- TaSi5C3Ge3 in P3m1, no. 156: PET-OMAD-S (machine-learned potential) cell volume per atom 15 Å^3/atom
- Ru3NbZr2Si3 in Amm2, no. 38, [010] axis strained uniaxially by -3%: MS2 calculated band gap 0.0 eV
- Ge2SiN4 in Pm, +2% uniaxial strain along [010]: DFT-LDA cell volume per atom 12 Å^3/atom
- wurtzite MnO in P6_3mc, no. 186, ↑↓↑↓ spin stacking of (11-20) planes: DFT (PBEsol) net magnetic moment μ 0.0 μ_B/atom
- Ga3Al2N5 in I-4m2: DFT (PBE) cell volume per atom 11 Å^3/atom
- Fe2LaBaO6 in Fm-3m, no. 225, [111] axis strained uniaxially by -1%: DFT (PBEsol) cell volume per atom 11 Å^3/atom
- TiVGe2Si2 in F222: DFT (PBEsol) density of states within about 0.2 eV of the Fermi energy 0.345 states/eV per atom
- WMoO6, sheet: HSE06 hybrid DFT calculated lowest direct bandgap 3.545 eV